Computed values

* Fe$_3$Co [P4/mmm, No. 123]: r²SCAN modulus of rigidity (G) 106 GPa, tensile modulus 270 GPa